We ran r²SCAN on V_O defect in the interface region of a-SiO2 on a-InGaZnO4, interface model 2 (z = 0.5 Å into a-InGaZnO4 (z = 0 at interface 2), bonding neighbors: 2 In, 1 Si) (remark: one site in one model; shallow levels aren't counted; the defect moves or rebonds away from this site; a lower structure may be missing) and found that its stable charge across the gap of amorphous InGaZnO4 is 2 e.

We ran r²SCAN on Ga substituting for Al near the a-Al2O3/a-InGaZnO4 interface (0.3 Å from interface 1 in a-InGaZnO4, coordinated by 5 O) (remark: one site in one model; shallow levels aren't counted) and found that its stable charge across the gap of amorphous InGaZnO4 is 0.00 e.